First-principles data

Calculations on CCCHCHCCC(a) → CCHCHCC(a) + C2(a) on the ruthenium (0001) surface with rev-vdW-DF2 (remark: this method missed its lab check; the barrier may be too low, as DFT didn't follow the whole path) yield an E_TS − E_IS, with the adsorbed reactant as initial state of 1.16 eV.
Calculations on the formation of Rh(CH3C(O)CHC(CH2)O)(acac)2* + H* from Rh(acac)3* on Rh(111) (acac: acetylacetonate) with RPBE//rev-vdW-DF2 (remark: the reactant is unbound in this method, so this means little) yield an E_TS − E_IS, with the adsorbed reactant as initial state of 0.50 eV.
With optB88-vdW//rev-vdW-DF2, we obtain for the reaction MoO2(acac)2* → MoO2(acac)* + acac* on Mo(110) precovered with 9.1 H per nm² (1.75 nm² cell, acac: acetylacetonate) (remark: the same calculation in rev-vdW-DF2 missed its lab check on clean surfaces' barriers; the barrier may be too high, as the path starts above the reactants' lowest state; the path may rise further; only an estimate, as no saddle converged) an E_TS − E_IS, with the adsorbed reactant as initial state of 1.35 eV and a transition-state energy relative to the gas-phase reactant of -4.24 eV.